Computed values

DFT (r2SCAN) run on wurtzite GaN [P6_3mc], B_Ga–As_N complex, charge 0, Cs symmetry, local vibrational mode: the highest of 5 finished: fraction of the mode's kinetic energy localized on the defect's B atom = 0.67, fraction of the mode's kinetic energy on an N atom 1.63 Å from the defect's B (larger fraction of 2 such atoms) = 0.09, kinetic energy distribution (KED) fraction for the more weakly contributing of 2 N atoms located 1.63 Å from the defect B = 0.09, mode kinetic energy fraction on N at 1.65 Å from the defect's B = 0.07, polar angle θ of the displacement relative to c (defect B) = 72 °
DFT (r2SCAN) run on quartz-type GeO2, P_Ge–Al_Ge complex, charge 0, C1 symmetry, local vibrational mode: the 11th highest of 12, in a phonon gap (remark: may lie within the host's longitudinal optical band) finished: fraction of the mode's kinetic energy on an O atom 1.73 Å from the defect's Al (larger fraction of 2 such atoms) = 0.19, fraction of the mode's kinetic energy localized on the defect's Al atom = 0.13, fraction of the mode's kinetic energy on a nearby Ge atom = 0.08, kinetic energy distribution (KED) fraction for the more weakly contributing of 2 O atoms located 1.73 Å from the defect Al = 0.07, mode kinetic energy fraction on O at 1.50 Å from the defect's P = 0.06, mode kinetic energy fraction on O at 1.74 Å from the defect's Al = 0.06
DFT (r2SCAN) run on beta-SiC, H_i–P_Si complex, 3C polytype, charge 0, C3v symmetry, local vibrational mode: the 2nd highest of 4 found about its light atoms (remark: the defect has a further local mode, which wasn't calculated) finished: fraction of the mode's kinetic energy localized on the defect's H atom = 0.91, vibration angle of the defect's H atom from a ⟨111⟩ direction = 2 °
DFT (r2SCAN) run on cubic Y2O3 [Ia-3], Al on Y's site next to N on O's site, charge +4, C1 symmetry, local vibrational mode: the 2nd highest of 6, an asymmetric O-N-O stretch finished: fraction of the mode's kinetic energy localized on the defect's N atom = 0.61, mode kinetic energy fraction on O at 1.38 Å from the defect's N = 0.22, mode kinetic energy fraction on O at 1.33 Å from the defect's N = 0.14, vibration angle of the defect's N atom from a ⟨100⟩ direction = 22 °
DFT (r2SCAN) run on monoclinic ZrO2 [P21/c], Nb on Zr's site next to Si on Zr's site, charge 0, C1 symmetry, local vibrational mode: the highest of 2, mainly a stretch of O-Si finished: mode kinetic energy fraction on O at 1.64 Å from the defect's Si = 0.72, fraction of the mode's kinetic energy localized on the defect's Si atom = 0.20, mode kinetic energy fraction on O at 1.72 Å from the defect's Si = 0.04
DFT (r2SCAN) run on zinc-blende InP [F-43m], O on P's site next to P on In's site, charge +3, C3v symmetry, local vibrational mode: the highest of 5 found about its light atoms, mainly a stretch of P-O finished: fraction of the mode's kinetic energy localized on the defect's O atom = 0.64, fraction of the mode's kinetic energy localized on the defect's P atom = 0.36, vibration angle of the defect's O atom from a ⟨111⟩ direction = 0 °
DFT (r2SCAN) run on diamond-cubic Ge, O_i–N_Ge complex, at the measured lattice, charge -1, C1 symmetry, local vibrational mode: the 3rd highest of 4 finished: fraction of the mode's kinetic energy localized on the defect's N atom = 0.91, kinetic energy distribution (KED) fraction for one germanium atom 1.76 Å from the defect's oxygen = 0.04, kinetic energy distribution (KED) fraction for one germanium atom 1.96 Å from the defect's nitrogen = 0.03, vibration angle of the defect's N atom from a ⟨110⟩ direction = 24 °
DFT (r2SCAN) run on cubic BAs [F-43m], C on As's site next to C on As's site, charge 0, Cs symmetry, local vibrational mode: the 2nd highest of 12 found about its light atoms (remark: the structure may be metastable in r2SCAN; further local modes may be missing) finished: fractional contribution to the mode's kinetic energy from the defect carbon atom whose nearest boron neighbour is further away = 0.60, kinetic energy distribution (KED) fraction for one boron atom 1.63 Å from the defect's carbon = 0.23, higher of the kinetic energy distribution (KED) fractions for the 2 boron atoms 1.62 Å from the defect's carbon = 0.09, fraction of the mode's kinetic energy on a B atom 1.62 Å from the defect's C atom (smaller fraction of 2 such atoms) = 0.08, misalignment angle of the C motion relative to ⟨111⟩, defect C with the longer C–B nearest-neighbour distance = 19 °
DFT (r2SCAN) run on wurtzite AlN [P6_3mc], N_Al defect, charge +3, Cs symmetry, local vibrational mode: the 2nd highest of 2 finished: fraction of the mode's kinetic energy localized on the defect's N atom = 0.67, fraction of the mode's kinetic energy on one N atom 1.34 Å from the defect N atom = 0.10, fraction of the mode's kinetic energy on an N atom 1.39 Å from the defect N (larger fraction of 2 such atoms) = 0.07, mode KE fraction on an N neighbour at 1.39 Å from the defect N (lower value of 2 such neighbours) = 0.06, polar angle θ of the displacement relative to c (defect N) = 90 °
DFT (r2SCAN) run on HfO2 [Pca21], C on O's site next to a vacancy of O, charge -4, at a 3-fold site of O, C1 symmetry, local vibrational mode: the only one, mainly a stretch of Hf-C finished: fraction of the mode's kinetic energy localized on the defect's C atom = 0.85
DFT (r2SCAN) run on cubic In2O3, O_i–Si_In complex, charge +1, C1 symmetry, local vibrational mode: the 4th highest of 5 found about its light atoms finished: mode kinetic energy fraction on O at 1.76 Å from the defect's Si = 0.38, fraction of the mode's kinetic energy localized on the defect's Si atom = 0.18, fraction of the mode's kinetic energy localized on the defect's O atom = 0.12, fraction of the mode's kinetic energy on one O atom 1.47 Å from the defect O atom = 0.10, mode kinetic energy fraction on O at 1.72 Å from the defect's Si = 0.04, mode kinetic energy fraction on O at 1.93 Å from the defect's Si = 0.04
DFT (r2SCAN) run on zinc-blende GaAs [F-43m], S on As's site next to Si on Ga's site, charge 0, C3v symmetry, local vibrational mode: the highest of 3, shared by the defect's S and Si, 2-fold degenerate finished: kinetic energy distribution (KED) fraction for the more weakly contributing of 2 As atoms located 2.44 Å from the defect Si = 0.02
DFT (r2SCAN) run on CaF2 [Fm-3m], interstitial H next to interstitial H, charge 0, D3d symmetry, local vibrational mode: the 2nd highest of 3, mainly a rattling of the whole H2 molecule, 2-fold degenerate finished: mode kinetic energy fraction on the second of the defect's two H atoms = 0.48, proportion of the vibrational mode's kinetic energy carried by one atom of the defect's hydrogen pair = 0.48
DFT (r2SCAN) run on rhombohedral LaAlO3, H_i–Mg_Al complex, charge 0, C1 symmetry, local vibrational mode: the 2nd highest of 4, a bend or wag of H across its bond to O (remark: may depend on the cell's size and k-points) finished: fraction of the mode's kinetic energy localized on the defect's H atom = 0.96, polar angle θ of the displacement relative to c (defect H) = 87 °
DFT (r2SCAN) run on B4 ZnO, Va_Zn–S_O complex, charge -2, Cs symmetry, local vibrational mode: the 3rd highest of 4 found about its light atoms, mainly a stretch of Zn-S, in a phonon gap finished: fraction of the mode's kinetic energy localized on the defect's S atom = 0.40, kinetic energy distribution (KED) fraction for one zinc atom 2.26 Å from the defect's sulfur = 0.17, fraction of the mode's kinetic energy on a nearby O atom = 0.06, modal KE fraction (nearby Zn, maximum of 4 values) = 0.04, mode kinetic energy fraction on the 2nd-largest contributor of 4 nearby Zn atoms = 0.03, fraction of the mode's kinetic energy on a nearby Zn atom (3rd largest contribution among 4 such atoms) = 0.03
DFT (r2SCAN) run on 2H-WS2, Va_W–C_S complex, 2H polytype, at the measured lattice, charge 0, C1 symmetry, local vibrational mode: the 5th highest of 6, mostly of atoms other than the defect's C, in a phonon gap finished: fraction of the mode's kinetic energy on a nearby S atom (smaller contribution of 2 such atoms) = 0.02